SrZrNi2Sb2 in R3m was studied in revTPSS (remark: doubtful: it includes the strain energy of another functional's geometry), where its enthalpy of formation equals -0.66 eV per atom. Within OFR2, La3Au2 in P4/mbm, No. 127 is found to have an enthalpy of formation of -0.67 eV per atom. Al3As2Se in P-3m1, No. 164 was studied in RPA@r2SCAN, where its enthalpy of formation equals -0.48 eV per atom. Sb4MnSe8 in R-3m, No. 166 was studied in r2SCAN meta-GGA, where its enthalpy of formation equals -0.30 eV per atom.